Computed values

[r²SCAN+rVV10] C14H16CoN6O4S2 [P-1]: nearest-neighbour C–S distance = 1.63 Å, nearest-neighbour Co–N distance = 2.06 Å
[r²SCAN+rVV10] triclinic C₈H₁₀Br₂N₆Zn [P1̄]: nearest-neighbour N–H distance = 1.01 Å, nearest-neighbour C–H distance = 1.08 Å, nearest-neighbour C–N distance = 1.32 Å, nearest-neighbour Zn–N distance = 2.04 Å, nearest-neighbour Zn–Br distance = 2.36 Å